DFT results

isolated slab with 5 metal-atom layers built from bulk non-polar Pbcn HfO2 in the (111) orientation, Miller indices referred to a 4.9 × 5.7 × 5.2 Å cell, clean surface; one-shot HSE06 on r2SCAN+rVV10 orbitals and geometries (remark: not checked against measurements); surface energy γ (mean of both faces): 1.35 J m-2; relative energy ΔE referenced to monoclinic P21/c bulk: 472.4 meV per cation; parent bulk phase energy with the monoclinic (P21/c) bulk set to zero: 65.4 meV per cation
polar o-phase (Pca21) ZrO2 (001) film with 6 layers of metal ions and vacuum on both sides, 1×2 slab, polar c axis, OH⁻ and H⁺ adsorbed on the positive and negative faces respectively, 2 of each per 53 Å² cell; r2SCAN on r2SCAN+rVV10 geometries (remark: not checked against measurements); surface energy γ (mean of both faces, relative to the crystal and free H2O at 0 K): 1.14 J m-2; excess energy over the bulk monoclinic (P21/c) polymorph and free H2O molecules at 0 K: 366.4 meV per cation; parent bulk phase energy with the monoclinic (P21/c) bulk set to zero: 50.0 meV per cation